Calculations on KLuBeF₆ [P2₁/m, no. 11] with r2SCAN yield a Be–F nearest-neighbor distance of 1.53 Å, a Lu–F nearest-neighbor distance of 2.20 Å and a K–F nearest-neighbor distance of 2.72 Å. Calculations on RbFe2AuBr8 [P-1] with r2SCAN+U+rVV10 yield a separation of the two highest valence bands in the VBM spin channel of 0.03 eV. With r2SCAN+U, we obtain for Cs₂LiV₃F₁₂ [R-3, no. 148] a K0 of 46 GPa. Calculations on TbPdGa₂ [Cmcm, no. 63] with r2SCAN yield a width of the photon-energy range with hyperbolic dispersion of 0.00 eV and an average interband ε₂ between 800 and 2500 nm of 29. Calculations on CdScF₅ [C2/c, no. 15] with r2SCAN yield a me* of 0.66 m_e. With r2SCAN, we obtain for Na₂YMnSe₄ [P2/m, no. 10] a N(EF) of 0.22 per eV per atom. With r2SCAN, we obtain for MgCoSi [P4/nmm] a ⟨V_Bader⟩(Mg) of 6.1 Å^3, a ⟨V_Bader⟩(Co) of 14.2 Å^3 and a ⟨V_Bader⟩(Si) of 23.0 Å^3. With r2SCAN+U, we obtain for holmium chromite (HoCrO₃) [Pnma, no. 62] a shear modulus of elasticity of 108 GPa, an E-modulus of 277 GPa, a Poisson's coefficient ν of 0.28, a D_calc of 8.13 g/cm^3, an incompressibility K of 212 GPa and a universal anisotropy index A^U of 0.13. With r2SCAN+U, we obtain for BiFeO4 [I41/a] an average net Bader charge per Bi atom of 2.60 e, an average net Bader charge per Fe atom of 1.92 e and an average net Bader charge per O atom of -1.13 e. With r2SCAN, we obtain for La₃IrGa [P-1, no. 2] an intraband plasma frequency of 2.21 eV, an RMS Fermi velocity of 2.71 ×10⁵ m/s, an electrical resistivity times electron MFP of 29.5 ×10⁻¹⁶ Ω m², an ωp,min of 1.80 eV, a maximum plasma frequency of 2.51 eV and a figure of merit ρλ along the optimal transport axis of 23.3 ×10⁻¹⁶ Ω m². With r2SCAN, we obtain for Bi₃(TeO₆)(BO₃) [P6₃, no. 173] a shear modulus of elasticity of 37.2 GPa, an E-modulus of 94.8 GPa, a Poisson's coefficient ν of 0.27, a D_calc of 7.67 g/cm^3, an incompressibility K of 70.0 GPa and a universal anisotropy index A^U of 0.19. Calculations on SrPdGa₂ [R-3m, no. 166] with r2SCAN yield a Re εr at 633 nm wavelength of -5.0 and an ε2 at 633 nm of 5.2. With HSE06, we obtain for Rb2KTlCl6 [P21/c] a theoretical smallest direct band-gap energy Eg,dir of 3.99 eV, a theoretical band-gap energy (incl. SOC) of 3.88 eV and a theoretical smallest direct gap including spin–orbit coupling (SOC) of 3.99 eV. Calculations on Y2AsO [Pmmn] with r2SCAN yield a formation energy from the elements of -2.48 eV/atom. Calculations on CsGd₂Ag₃Te₅ [Cmcm, no. 63] with r2SCAN+rVV10 yield a m*_DOS (electrons) of 2.0 m_e, an effective density of states for electrons at T = 300 K of 7.2e+19 cm⁻³, an E(next same-spin CB) − E(lowest CB) of 0.00 eV, a hole mass of 0.44 m_e, a density-of-states mass md* for holes of 0.57 m_e and a valence-band effective DOS at 300 K of 1.1e+19 cm⁻³. Calculations on K₂LaP₂S₇ [P2₁/c, no. 14] with r2SCAN+rVV10 yield a formation energy from the elements of -1.25 eV/atom. With r2SCAN, we obtain for KYbP₂O₇·2H₂O [P2₁/c, no. 14] a m*_DOS (electrons) of 10 m_e, an effective density of states for electrons at T = 300 K of 8e+20 cm⁻³, an E(next same-spin CB) − E(lowest CB) of 0.00 eV, an exchange splitting between the conduction band minima of the two spin channels of 4.60 eV, a hole mass of 43 m_e and a density-of-states mass md* for holes of 11 m_e. Calculations on MnNiPdAl [F-43m, no. 216] with r2SCAN yield an interband imaginary permittivity ε″ at 0.5 eV of 11, an interband imaginary permittivity ε″ at 0.75 eV of 7.3, an interband imaginary permittivity ε″ at 1 eV of 9.8, an interband imaginary permittivity ε″ at 1.25 eV of 9.0, an interband imaginary permittivity ε″ at 1.5 eV of 6.0 and an interband imaginary permittivity ε″ at 2 eV of 9.9. With r2SCAN, we obtain for NiS [P63/m] a lightness in the CIE L*a*b* color space of 82, a CIELAB a* of -2, a b* (CIELAB color) of 5 and a chroma C* of 6. With r2SCAN+U, we obtain for manganese fluorosilicate (MnSiF₆) [R-3, no. 148] a ∂Eg/∂p of 28.6 meV/GPa, a theoretical band gap volume deformation potential of -0.67 eV, a theoretical dE_g^dir/d ln V of -0.71 eV, a d ln M/d ln V of 0.00 and an incompressibility K of 23.3 GPa. With r2SCAN, we obtain for La₂AgSi₃ [Imm2, no. 44] a stiffness matrix element C11 of 113 GPa, a stiffness matrix element C12 of 60.7 GPa, a stiffness matrix element C13 of 53.2 GPa, a stiffness matrix element C22 of 149 GPa, a stiffness matrix element C23 of 52.1 GPa and a stiffness matrix element C33 of 191 GPa. With r2SCAN, we obtain for Hf2TiNi2Rh2As4 [Pm] a N(EF) of 0.59 per eV per atom. With r2SCAN, we obtain for Ag₆TeSe₂ [C2/c, no. 15] a N(EF) of 0.016 per eV per atom. Calculations on TaP₄S₅Cl₅ [P-1, no. 2] with r2SCAN+rVV10 yield a convex hull distance ΔE_hull of 0.0 meV per atom, a cohesive energy Ec of 3.75 eV/atom, a D_calc of 2.86 g/cm^3 and a formation energy per atom including spin-orbit coupling of -0.783 eV/atom.